{"compound": "Ca2Zn2Sn3 intermetallic", "space_group": "Cmcm, orthorhombic", "method": "DFT (r2SCAN)", "mean atomic volume [Å³/atom]": 24.9}
{"compound": "strontium cerium copper sulfide SrCeCuS4", "space_group": "P21/m, monoclinic", "method": "DFT (r2SCAN)", "dNN(Cu–S) [Å]": 2.24, "dNN(Ce–S) [Å]": 2.71, "dNN(Sr–S) [Å]": 2.95}